DFT results

r2SCAN run on Bi2 Si1 Zn1 (100) [No. 122] finished: surface energy per unit area = 0.5 J/m²
r2SCAN run on V2C [P-3m1], (01-11) surface finished: surface energy per unit area = 2.6 J/m²
r2SCAN+U run on Ca1 O8 V3 (001) [No. 12] finished: surface energy per unit area = 0.7 J/m²
r2SCAN run on Ag16 Al15 S24 Sc1 Se8 (110) [No. 1] finished: surface energy per unit area = 0.6 J/m²
r2SCAN run on Al1 Ca1 F1 O4 Si1 (100) [No. 15] finished: surface energy per unit area = 1.0 J/m²
r2SCAN run on Sc5 Sn3 (10-12) [No. 193] finished: surface energy per unit area = 1.2 J/m²
r2SCAN+rVV10 run on BaAu2Zn2 [I4/mmm], (001) surface finished: surface energy per unit area = 1.0 J/m²
r2SCAN run on Ir7 N16 W1 (11-1) [No. 1] finished: surface energy per unit area = 1.7 J/m²
r2SCAN run on Ru1 Sb1 Zr1 (110) [No. 216] finished: surface energy per unit area = 1.4 J/m²
r2SCAN run on Al2 In1 N3 (10-10) [No. 186] finished: surface energy per unit area = 1.6 J/m²
r2SCAN+rVV10 run on AgCu2GeTe4 [I-42m], (213) surface finished: surface energy per unit area = 0.6 J/m²
r2SCAN run on Ba1 Pt5 Si2 (103) [No. 71] finished: surface energy per unit area = 1.0 J/m²